Formula, Case, Functional, Remark, Result
gas-phase reaction MoH2Cp2 + Si(NH2)(OSiH3)3 → MoH(NHSi(OSiH3)3)Cp2 + H2, second reactant: a molecular model of an amino group on oxide; surface modeled: silicon oxynitride, PW6B95-D3(BJ)//ωB97X-D3(BJ), not checked against measurements, ΔH_rxn at 298 K 12.6 kJ mol⁻¹
the gas-phase ligand exchange Rh(hfac)(CO)2 + SiH2Cl2 → RhCl(CO)2 + SiH2ClOC(CF3)(CHC(CF3)(O)), hfac: hexafluoroacetylacetonate, PBE0-D3(BJ)//ωB97X-D3(BJ), not checked against measurements, ΔH_rxn at 298 K 111.2 kJ mol⁻¹
the gas-phase reaction CH2CHNCCH2 → CH2CN + CH2CH, -, CCSD(T)//PBE0-D3(BJ), not checked against measurements, enthalpy of reaction at 298 K 273.5 kJ mol⁻¹
the gas-phase ligand exchange Ir(EtCp)(cod) + AlH3 → IrH(cod) + AlH2(EtCp), "cod: 1,5-cyclooctadiene", PW6B95-D3(BJ)//ωB97X-D3(BJ), not checked against measurements, ΔH_rxn at 298 K 137.4 kJ mol⁻¹